First-principles data

Formula, Space group, System, Theory, Remark, ΔEf [eV/atom]
TiWSi2O8, No. 44, (1+1) SL, r2SCAN, -, -2.67
YNi2Si2, No. 129, -, r2SCAN, -, -0.87
TaNbV2Cr2, Imm2, 1 + 1 superlattice, revTPSS, doubtful: it includes the strain energy of another functional's geometry, -0.12
Ru2SiGe, Fm-3m, 1 + 1 superlattice, PBEsol, -, -0.49
AlSiSb, P3m1, -, PET-MAD-S 1.6 (machine-learned potential), -, -0.04
Mo2Ni3Pt3, No. 166, (1+1) SL, HSE06, doubtful: it includes the strain energy of another functional's geometry, -0.05
L12 NbIr3, -, -, PET-OMat-S (machine-learned potential), -, -0.59
BaSrCd2Sb4, No. 99, (3+3) SL, PBEsol, -, -0.60
CaSn2S3, No. 164, -, PBEsol, -, -1.02
LiNaTaNbSe6, Cm, 1 + 1 superlattice, r2SCAN, -, -0.85
Pd2Pt2NiCu3, No. 99, (1+1) SL, HSE06, doubtful: it includes the strain energy of another functional's geometry, -0.21
MnAsTe2, No. 164, (3+3) SL, PBEsol, -, 0.07